DFT results

compound; space group; functional; remark; highest zone-center phonon frequency [cm-1]
CdMg2O4Zn; #38; GGA-PBE; without LO-TO splitting; 569
In4Se3S; Cm; PET-OMAD-S+D3(BJ) (machine-learned potential); without LO-TO splitting; 283
BrFeMnP; #25; rVV10; without LO-TO splitting; 367
Cd5SSe4; #44; PET-OMat-S (machine-learned potential); without LO-TO splitting; 253
IrSi2Ti; #26; MACE-MPA-0 (machine-learned potential); without LO-TO splitting; 422
CaZn2Ge2; P4/nmm; PET-OMAD-S (machine-learned potential); without LO-TO splitting; 260
SnSiO4; C2221; SevenNet-0 (machine-learned potential); without LO-TO splitting; 1011
CoCu; #187; GGA-PBEsol; without LO-TO splitting; 279
Al4CuRh; #97; PET-OMAD-S (machine-learned potential); without LO-TO splitting; 345
HgZnS2; P3m1; Stillinger-Weber (force field); without LO-TO splitting; 449
As4GaIn4Sb; #160; GGA-PBEsol; without LO-TO splitting; 245
Ni2Pd; #139; MEAM (force field); without LO-TO splitting; 255
CoFe3NiPt; #156; EAM (force field); without LO-TO splitting; 296
AlIn2N5Sc2; #44; GGA-PBEsol; without LO-TO splitting; 650
NiCu4; C2/m; MACE-MPA-0 (machine-learned potential); without LO-TO splitting; 232
In2SSe; #186; rVV10; without LO-TO splitting; 256
Ag4Bi2Ca; #166; MACE-MPA-0 (machine-learned potential); without LO-TO splitting; 136
PbSiAs2; R3m; PET-OMat-S+D3(BJ) (machine-learned potential); without LO-TO splitting; 425
CdS5Zn4; #160; Stillinger-Weber (force field); without LO-TO splitting; 463
Fe3Ni2; #12; EAM (force field); without LO-TO splitting; 281
FePt2Ni4; R-3m; SevenNet-l3i5 (machine-learned potential); without LO-TO splitting; 279
Cd5S3SeTe; #160; GGA-PBEsol; without LO-TO splitting; 287
Hf4ZrN5; Immm; MACE-MPA-0 (machine-learned potential); without LO-TO splitting; 468
Al2NbRu3; #65; PET-OMat-S (machine-learned potential); without LO-TO splitting; 329